DFT results

crystal	symmetry	system	method	remark	result
tetragonal TaNi	P4/mmm	lattice fixed to that of TaPd	r2SCAN+rVV10	-	Drude plasma energy (along c) 5.473 eV; resistivity times mean free path, ρλ (mean over directions) 7.454 10⁻¹⁶ Ω m²; resistivity times mean free path, ρλ (in the basal plane) 6.868 10⁻¹⁶ Ω m²; resistivity times mean free path, ρλ (along c) 8.986 10⁻¹⁶ Ω m²
orthorhombic La2YTi	Pmmm	-	DFT (PBEsol)	-	Drude plasma energy (along c) 3.409 eV; resistivity times mean free path, ρλ (mean over directions) 11.18 10⁻¹⁶ Ω m²; resistivity times mean free path, ρλ (in the basal plane) 9.602 10⁻¹⁶ Ω m²; resistivity times mean free path, ρλ (along c) 16.67 10⁻¹⁶ Ω m²; Poisson's ratio (Hill average) 0.274; longitudinal speed of sound in a polycrystal 3.340 km/s
tetragonal VMoN	P4/nmm	lattice fixed to that of TaMoN	DFT (PBEsol)	doubtful	Drude plasma energy (along c) 3.052 eV; resistivity times mean free path, ρλ (along c) 16.69 10⁻¹⁶ Ω m²
SrNiCuSi	R3m	-	DFT (PBEsol)	doubtful	Drude plasma energy (along c) 2.033 eV; resistivity times mean free path, ρλ (along c) 57.78 10⁻¹⁶ Ω m²